Crystal	Space group	Method	Result
In2Ga9Al	P4/mmm	r²SCAN	magnitude of the Al quadrupole coupling constant 2.77 MHz; highest zero-field quadrupole resonance frequency of the Al nuclei 0.832 MHz
CoAlF5	C2/m	r2SCAN+U	magnitude of the Al quadrupole coupling constant 2.10 MHz; highest zero-field quadrupole resonance frequency of the Al nuclei 0.628 MHz
MgIr2Zn	C2/m	r²SCAN	magnitude of the Zn quadrupole coupling constant 22.8 MHz; highest zero-field quadrupole resonance frequency of the Zn nuclei 6.82 MHz
BiInSe3	Cmc21	r2SCAN+rVV10	magnitude of the In quadrupole coupling constant 153 MHz; highest zero-field quadrupole resonance frequency of the In nuclei 25.4 MHz
HfCuGe	I4/mmm	r²SCAN	magnitude of the Cu quadrupole coupling constant 7.16 MHz; highest zero-field quadrupole resonance frequency of the Cu nuclei 4.00 MHz; electric field gradient (EFG) Vzz at germanium nuclei 5.62 ×10²¹ V/m²; EFG asymmetry parameter η at the Ge site 0.00; magnitude of the Ge quadrupole coupling constant 26.6 MHz; highest zero-field quadrupole resonance frequency of the Ge nuclei 4.44 MHz
TaV6Al	Amm2	r²SCAN	magnitude of the Al quadrupole coupling constant 3.39 MHz; highest zero-field quadrupole resonance frequency of the Al nuclei 1.01 MHz
Sc2BiN	P4/nmm	r²SCAN	magnitude of the N quadrupole coupling constant 0.578 MHz; highest zero-field quadrupole resonance frequency of the N nuclei 0.434 MHz
barium cuprate	P3121	r2SCAN+U	magnitude of the Cu quadrupole coupling constant 63.5 MHz; highest zero-field quadrupole resonance frequency of the Cu nuclei 33.2 MHz; electric field gradient (EFG) Vzz at oxygen nuclei 7.35 ×10²¹ V/m²; EFG asymmetry parameter η at the O site 0.63; magnitude of the O quadrupole coupling constant 4.55 MHz; highest zero-field quadrupole resonance frequency of the O nuclei 1.28 MHz
Ag3MoO3F3	R3	r²SCAN	magnitude of the O quadrupole coupling constant 0.679 MHz; highest zero-field quadrupole resonance frequency of the O nuclei 0.186 MHz; electric field gradient (EFG) Vzz at fluorine nuclei 6.89 ×10²¹ V/m²; EFG asymmetry parameter η at the F site 0.48
HfCoSi	Pnma	r²SCAN	magnitude of the Co quadrupole coupling constant 37.8 MHz; highest zero-field quadrupole resonance frequency of the Co nuclei 7.43 MHz; electric field gradient (EFG) Vzz at silicon nuclei -1.50 ×10²¹ V/m²; EFG asymmetry parameter η at the Si site 0.99
CsK3Au2H6	P-3m1	r²SCAN	magnitude of the H quadrupole coupling constant 0.065 MHz; highest zero-field quadrupole resonance frequency of the H nuclei 0.052 MHz
MgMoF5	C2/c	r2SCAN+U	magnitude of the Mo quadrupole coupling constant 4.93 MHz; highest zero-field quadrupole resonance frequency of the Mo nuclei 1.42 MHz